At the DFT-r2SCAN level, cubic NbTcBe₄ (F4̄3m) shows a density of 5.96 g/cm³, an energy above competing phases of -99 meV/atom, a cohesive energy of 5.09 eV/atom and a states at Fermi level of 0.08 per eV per atom.
According to DFT-r2SCAN, BaGd2ZnO5 (Pnma) has a shear modulus of 61 GPa and a Young's modulus of 160 GPa.
At the r²SCAN+rVV10 level, the orthorhombic SrTh₃As₄(010) surface (Pmmm) shows a surface energy of 0.91 J/m².
At the a hydrogen-like model (on r²SCAN+rVV10's band mass) level, hydrogen in an interstitial position (Hᵢ) in rhombohedral HgGaSbTe (R3m) (remark: a hydrogen-like estimate) shows a defect's deepest level, from the nearer band edge of 0.00 eV and a defect's donor level, below the conduction-band bottom of 0.00 eV.